Calculated properties

Q: What does ωB97M-V/SMD//B3LYP-D4 give for cleavage of Si(SiH3)(OH)2-H at the Si-H bond by HF2⁻ in the presence of NH4⁺ in aqueous solution, as a model of silicon (3 extra explicit H2O, [preassociated etchant] = 1 M, associative mechanism) (remark: this method missed its lab check)?
A: The gas-phase electronic part of the Gibbs energy barrier at 25 °C is -10.9 kJ/mol, the continuum solvation part of the Gibbs energy barrier at 25 °C is 14.8 kJ/mol, the zero-point part of the Gibbs energy barrier at 25 °C is 5.3 kJ/mol, the thermal enthalpy part of the Gibbs energy barrier at 25 °C is -4.3 kJ/mol and the entropic (-TΔS) part of the Gibbs energy barrier at 25 °C is 60.6 kJ/mol.

Q: What does r2SCAN give for an In atom (with a share of the trapped electrons; neighbours O at 2.15, 2.23, 2.25 and 2.37 Å; nearest metal In at 3.02 Å; 3.83 Å from the defect) at interstitial H (charge -1; as a hydroxyl; nearest metals In at 2.6 Å, In at 2.8 Å, In at 2.8 Å, In at 2.8 Å and In at 3.2 Å) in amorphous ternary oxide containing indium and zinc in a mole ratio of 2 to 1 (remark: such values missed their lab check, which had only other elements; a learned potential made the glass; it may ionize in a larger cell; metals trap two of the electrons, and in HSE06 such forms are almost never as stable as charge +1; includes a lasting rearrangement of the glass)?
A: The quadrupole coupling C_Q of ¹¹⁵In is -164 MHz and the field-gradient asymmetry η is 0.65.

Task: estimate the r2SCAN result for diffusion of oxygen-site fluorine via oxygen vacancies in zircon (ZrSiO4) (path: the lowest for long-range travel, charge +1) (remark: a rival form or path lies close; not checked against measurements).
Answer: migration volume (positive if pressure raises the barrier) 1.4 Å³, slope of the migration barrier with tensile biaxial strain in the (001) plane -32 meV/%, slope of the migration barrier with tensile strain under uniaxial stress along [100] (minimum over orientations) -80 meV/% and slope of the migration barrier with tensile strain under uniaxial stress along [100] (maximum over orientations) 49 meV/%

Task: estimate the PBEsol on HSE06 geometries result for C_O–Sn_Hf in monoclinic hafnium oxide (charge +1, spin 1/2, on the O site with 3 Hf at a mean 2.08 Å, about C1 symmetry, nucleus: Hf with 7 O at 2.04 to 2.25 Å, 3.07 Å from the atom with the most spin) (remark: this charge is never the stable one).
Answer: net spin on the atom (in its Voronoi cell) 0.009 electrons